Simulation summary

Compound  Symmetry  Case  Method  Remark  E_f [eV]
trigonal Hf3 S5 Te1  P31m  neutral Te vacancy (VTe), 54-atom host supercell, chemical potentials taken from the elemental phases  r²SCAN  doubtful: it includes the strain energy of another functional's geometry  2.73
orthorhombic ordered InP0.625As0.25Sb0.125  Amm2  neutral P vacancy (VP) (site 1 of 2), 32-atom host supercell, chemical potentials taken from the elemental phases  r2SCAN+rVV10  doubtful  2.75
Fe3GaSn2  P6/mmm  neutral Sn-on-Ga antisite, 36-atom cell, from the pure elements  r2SCAN+rVV10  doubtful: it includes the strain energy of another functional's geometry  0.36
orthorhombic H4 Li3 Rh1  Cmcm  neutral H vacancy (VH) (site 2 of 2), 48-atom host supercell, chemical potentials taken from the elemental phases  GGA-PBEsol  -  1.57